DFT results

Formula	Symmetry	Case	Functional	Result
ordered Zr₂In₀.₅Al₀.₅	P6̄m2	-	TM	ΔE_f -0.35 eV atom⁻¹
MoTiSi₃C₅	P3m1	+2% biaxial strain parallel to (0001)	MS2	density of states within about 0.2 eV of the Fermi energy 0.305 states/eV per atom